{"compound": "trigonal GeBrI", "space_group": "P3m1", "method": "r²SCAN", "calculated energy gap [eV]": 2.40}
{"compound": "trigonal Sc2Ge2Se5", "space_group": "P-3m1", "system": "atomically thin sheet, 1 layer", "method": "rVV10", "ionization potential (IP) [eV]": 6.08}
{"compound": "trigonal ZrMoS3Te", "space_group": "P3m1", "system": "Te_Mo^{×}, 24-atom cell, from the pure elements", "method": "PET-OMAD-S (machine-learned potential)", "remark": "doubtful: it includes the strain energy of another functional's geometry", "formation enthalpy [eV]": 4.65}
{"compound": "orthorhombic Al4P2AsSb", "space_group": "Pmm2", "method": "HSE03", "calculated energy gap [eV]": 1.02}